Simulation summary

| compound | symmetry | system | theory | remark | result |
|---|---|---|---|---|---|
| PtSbAs | P21/c | - | LDA | doubtful: it includes the strain energy of another functional's geometry | formation energy -0.40 eV/atom |
| cubic NaMoF6 | Fm-3m | (001) facet, d_slab = 4.2 Å | r2SCAN | - | surface energy 0.06 J/m2 |
| rhombohedral Sc4RhCu2Ga | R-3m | - | SG4 | - | density of states within about 0.2 eV of the Fermi level 0.653 states/eV per atom |
| Hg4S3Se | P3m1 | - | HSE06 | - | computed gap between filled and empty levels 0.137 eV |